{"compound": "α-cristobalite SiO2(101) with 4.9 single silanols per nm²", "system": "band of the Hf-Cl stretch of Cl bonded to Hf (2 modes per cell) at the reacting site after the step O-HfCl3* + H2S → O-HfCl2(SH)* + HCl (earlier: HfCl4 binds at O-H and loses Cl as HCl), 1.6 nm² cell", "method": "PBEsol", "remark": "such values missed their lab check in r2SCAN+rVV10; the product may have lower forms; less sure, as it couples to atoms that were held", "harmonic freq. (intensity-weighted avg.) [cm-1]": 353}
{"compound": "an extra Ti atom in amorphous Ti35Al15N50", "system": "relaxed from the largest voids, mean over sites", "method": "RPBE on r2SCAN geometries", "remark": "the same calculation in r2SCAN missed its lab check; a learned potential made the glass; the glass settled further at some sites; some hops end in hardly any well; some hops don't start from their lowest state; single hops understate the barrier to diffusion", "smallest single-jump activation barrier [eV]": 1.86, "solution energy at the transition state of the lowest-barrier hop (bulk Ti reference) [eV]": 0.96}
{"compound": "an isolated pair of neutral As and Au atoms", "system": "lowest electronic state found, relative to the separate atoms", "method": "scalar-relativistic Hartree-Fock", "remark": "not checked against measurements", "potential energy of interaction with the atoms 1.4 Å apart [eV]": 33.86, "potential energy of interaction with the atoms 1.5 Å apart [eV]": 21.23, "potential energy of interaction with the atoms 1.6 Å apart [eV]": 13.12, "potential energy of interaction with the atoms 1.8 Å apart [eV]": 4.511, "potential energy of interaction with the atoms 2 Å apart [eV]": 0.993, "potential energy of interaction with the atoms 2.2 Å apart [eV]": -0.316}
{"compound": "diamond cubic Si", "system": "interstitial In diffusion, path: the lowest for long-range travel, charge +1", "method": "r2SCAN", "remark": "a rival form or path lies close; this method missed its lab check", "lowest migration barrier over all orientations under -2% biaxial strain in the (001) plane [eV]": 0.972, "activation energy for migration in the most favorable orientation, uniaxially stressed along [110] to -1% strain [eV]": 0.972, "activation energy for migration in the most favorable orientation, uniaxially stressed along [110] to +1% strain [eV]": 0.974}